Calculated properties

rev-vdW-DF2 predicts that Ru(101̄1) with adsorbed CH₂C(C)C(CH₂)O has a net charge of the adsorbed species by Bader analysis of -1.37 e, an adsorption-induced work function shift Δφ for a surface area of 0.93 nm² per adsorbate of -0.47 eV and a wavenumber of the stiffest harmonic adsorbate mode of 3021 1/cm.
PBEsol ΔSCF on r²SCAN geometries gives an O atom (bonded to 1 B at 1.38 Å and 2 Hf at 2.15 to 2.26 Å; bonded to the added B; 3.5 Å into the amorphous HfO2 from the electrode's outer plane) at interstitial B (2.4 Å into the amorphous HfO2 from the electrode's outer plane) in a stack of TiN(001)/a-HfO₂/TiN(001) (+5.2 O/nm²) (remark: atoms' shifts narrowly missed their lab check; one small model of the interface; the stack has a lower, rebuilt form; includes a wider rearrangement of the stack; the shift's zero is unsure by a few tenths of an eV) a shift in the oxygen 1s core-electron binding energy from its mean between 3 and 5.5 Å from the metal in defect-free amorphous HfO₂ of 1.29 eV, an O 1s core-level shift in the initial-state approximation, referenced to the average over sites 3–5.5 Å from the metal in defect-free a-HfO₂ of 0.75 eV and an O 1s final-state shift relative to the mean line of defect-free amorphous HfO₂ between 3 and 5.5 Å from the metal of 0.54 eV.
rev-vdW-DF2 predicts that adsorbed Ta(CH₃O)₂(NH) on ε-TaN(101̄1) (N termination) has a shortest adsorbate-to-substrate Ta–N bond distance of 2.12 Å, a shortest adsorbate-surface Ta-Ta bond length of 2.76 Å, a shortest adsorbate-to-substrate O–Ta bond distance of 2.14 Å, a shortest adsorbate-to-substrate N–Ta bond distance of 2.19 Å, a maximum Ta–O bond distance in the adsorbate of 2.06 Å and a maximum C–O bond distance in the adsorbate of 1.44 Å.
HSE gives interstitial hydrogen in amorphous indium zinc oxide (In:Zn = 1:2) (averaged over 6 sites with the hydroxyl O coordinated by 2 In and 1 Zn, EF at the CBM, referenced to ½H₂) (remark: a learned potential made the glass; not checked against measurements) an E_form, charge state +1 of -0.94 eV.